Computed values

formula	space group	system	functional	remark	result
Sr2ZrRuO6	I4/m	+1.5% uniaxial strain along [100]	MACE-MPA-0 (machine-learned potential)	-	E_strained − E_unstrained 1.445 meV per atom; uniaxial normal stress (compression negative) 2.307 GPa
tetragonal O6SnSr2Ta	P4/mmm	5 GPa	DFT-PBE	doubtful: the k-mesh, or the interpolation on it, may be too coarse	volume strain εV -4.896 %
MgZn4O5	R3m	-	DFT-r2SCAN	doubtful: it includes the strain energy of another functional's geometry	formation energy -1.90 eV atom⁻¹
antifluorite dirubidium selenide	-	-	DFT-PBE	without LO-TO splitting	maximum zone-center phonon frequency (no LO-TO splitting) 93 cm⁻¹